DFT results

Crystal & Space group & Case & Theory & Remark & Net magnetic moment [μB per atom] & measured \\
\hline
NaCdNiF$_{6}$ & P$\bar{3}$1c, #163 & - & r2SCAN & - & 0.00 & - \\
barium iron tantalate & P4/mmm, #123 & +1.5% isotropic strain within the (001) plane & PBE & not the ground state & 0.43 & - \\
V$_{4}$BAsP & P$\bar{6}$2m, #189 & - & PBE & - & 0.00 & - \\
Re$_{4}$S$_{3}$Se$_{2}$Te$_{3}$ & P3m1, #156 & - & PBE+D3(BJ) & - & 0.07 & - \\
dicalcium ruthenate & Cmce, #64 & +2% isotropic strain within the (001) plane & r2SCAN & - & 0.29 & - \\
rutile-type manganese difluoride & - & +3.6% (001) biaxial strain, out-of-plane dimension fixed & PW91 & not the ground state & 1.67 & - \\
RbAgNiO$_{2}$ & Cccm, #66 & - & r2SCAN & - & 0.00 & - \\
Fe$_{2}$CuNi & P3m1, #156 & - & LAK & - & 1.58 & - \\
Mn$_{2}$AlSb & P2$_{1}$, #4 & cell parameters taken from Mn$_{2}$AlAs & PBE & - & 0.86 & - \\
half-Heusler NiMnSb & - & - & LDA & - & 1.33 & saturation moment per atom = 1.4 μB (ground state) \\
Sn$_{2}$CrMoTe$_{6}$ & - & nanosheet, cell parameters taken from Ge$_{2}$CrMoTe$_{6}$ & PBE & - & 0.57 & - \\
cubic perovskite potassium manganese trifluoride & Pm$\bar{3}$m, #221 & ferromagnetic (001) sheets with alternating magnetization & PBEsol & - & 0.00 & - \\
MnHgSeTe & P3m1, #156 & - & PBEsol & not the ground state & 1.23 & - \\
Co$_{2}$CuAl$_{3}$ & C2/m, #12 & -3.6% isotropic strain within the (001) plane & r2SCAN & - & 0.33 & - \\
IrCo & R$\bar{3}$m, #166 & - & LDA (VWN) & - & 0.63 & - \\
NbTi$_{2}$SnO$_{8}$ & Imm2, #44 & - & PBE & - & 0.02 & - \\
TiV$_{3}$O$_{8}$ & P2/m, #10 & - & rVV10 & - & 0.25 & - \\
FeCo$_{6}$Pt & P4/mmm, #123 & - & revPBE & - & 1.60 & - \\
Mo$_{4}$MnFeB$_{4}$ & P4/m, #83 & - & PBEsol & - & 0.39 & - \\
Ni$_{2}$MnGa & Fm$\bar{3}$m, #225 & - & r2SCAN & - & 1.19 & saturation moment per atom = 1.04 μB (L21, spontaneous magnetisation at 4.2 or 5 K) \\
Mo$_{2}$Co$_{2}$Ni & I4/mmm, #139 & +1.5% isotropic strain within the (110) plane & PBEsol & - & 0.55 & - \\
Mn$_{3}$FeNi$_{12}$ & P4/mmm, #123 & +3% isotropic strain within the (001) plane & RPBE & - & 1.21 & - \\
MnFeAs & P-62m & +3% biaxial strain in the (10-10) plane, other dimensions held & PBE & - & 1.52 & - \\
In$_{2}$V$_{2}$O$_{3}$S$_{3}$ & C2, #5 & +1.6% (001) biaxial strain, out-of-plane dimension fixed & PBE & - & 0.39 & - \\
rhodochrosite (MnCO3) & R-3c & +1% biaxial strain in the (10-10) plane & PBE & - & 0.00 & - \\
La2MnSnO6 & C2/m & +2% uniaxial strain along [100] & AM05 & - & 0.50 & - \\
SrFe$_{2}$HfO$_{6}$ & P4/mmm, #123 & - & r²SCAN+rVV10 & - & 0.72 & - \\
RhCo & P-6m2 & +2% biaxial strain in the (0001) plane & MS2 & - & 1.30 & - \\
Co$_{2}$Ag$_{3}$Al & P2/m, #10 & - & PBEsol & - & 0.32 & - \\
FeAl$_{2}$F$_{9}$ & P$\bar{3}$m1, #164 & -1% isotropic strain within the (0001) plane & PBE & - & 0.42 & - \\
Fe$_{3}$CoNi$_{2}$ & P4/mmm, #123 & +2% isotropic strain within the (001) plane & PBE & - & 1.81 & - \\
Ti$_{3}$Mn$_{3}$Sn$_{2}$ & P$\bar{6}$m2, #187 & - & PBE & - & 0.45 & - \\